DFT results

AlIr4B3 (space group Pmmm, #47) by r2SCAN → V/N 11.4 A^3/atom
SrGa4 (space group I4/mmm) by r2SCAN → color coordinate L* 81, a* 1, color parameter b* -2, chroma in the CIE L*a*b* colour space 2
NaLiCdTe2 (space group P3m1) by r2SCAN + SOC → SOC-corrected r2SCAN band gap 1.30 eV
Ni3Ca2 (space group Immm, #71) by r2SCAN → optical reflectivity R at 450 nm 52 %, optical reflectivity R at 550 nm 53 %, optical reflectivity R at 633 nm 55 %, optical reflectivity R at 650 nm 55 %
NbBaF6 (space group R-3m, #166) by r2SCAN → dE_g/dP -1.8 meV/GPa, theoretical dE_g/d ln V 0.10 eV, theoretical slope of the minimum direct gap vs. ln(V/V0) -0.07 eV, slope of ln(magnetic moment) vs. ln(volume) 0.02, bulk modulus −V(∂P/∂V) 56.3 GPa
ScSr2Sb2 (space group Ibam, #72) by r2SCAN+rVV10 → energy above hull (E_hull) 74 meV atom⁻¹, cohesion energy 3.84 eV per atom, mass per unit volume 4.44 g/cm³, heat of formation with spin-orbit effects included -1.106 eV per atom
SnTaV3O12 (space group R3c) by r2SCAN shifted to the HSE06 gap → static index of refraction (electronic only) 1.94, high-frequency dielectric constant 3.75, index of refraction n for 589 nm light 2.01, birefringence Δn at long wavelengths 0.002, Δn at 589 nm 0.003, Vd 19
K2GeTe3O12 (space group R-3m, #166) by r2SCAN → ΔEf -1.42 eV per atom
PdBi2F8 (space group C2/m, #12) by r2SCAN+rVV10 → ratio of bulk modulus to shear modulus 2.21, P-wave velocity VP 3.91 km s⁻¹, S-wave velocity VS 2.07 km s⁻¹, Debye-averaged speed of sound 2.32 km s⁻¹, ΘD 294 K, lower limit of lattice thermal conductivity 0.81 W/(m·K)
C6H18FeHgN4Sb2Se5 (space group P-1, #2) by r2SCAN+rVV10 → energy separation to the next valence band of the same spin 0.54 eV
Y6C2NSe3 (space group C2/m, #12) by r2SCAN → color coordinate L* 61, a* -2, color parameter b* 3, chroma in the CIE L*a*b* colour space 4
VNiIrGa (space group I-4m2) by r2SCAN (remark: metallic, and in good metals electrons carry most of the heat) → ratio of bulk modulus to shear modulus 2.90, P-wave velocity VP 5.32 km s⁻¹, S-wave velocity VS 2.59 km s⁻¹, Debye-averaged speed of sound 2.91 km s⁻¹, ΘD 369 K, lower limit of lattice thermal conductivity 1.1 W/(m·K)